Within r2SCAN meta-GGA, CaP2S4 (I4/m) is found to have a crystal density of 2.264 g/cm^3, an avg. NN distance rNN of 2.413 Å, a unit cell dimension a of 7.333 Å, a unit-cell parameter c of 6.280 Å and an average of the 4 shortest interatomic distances from the P site of 2.348 Å. VHf2Se4Te2 (P3m1) was studied in rev-vdW-DF2, where its crystal density equals 7.033 g/cm^3, its avg. NN distance rNN equals 2.698 Å, its unit cell dimension a equals 3.629 Å, its unit-cell parameter c equals 20.27 Å and its average of the 6 shortest interatomic distances from the Hf site equals 2.688 Å.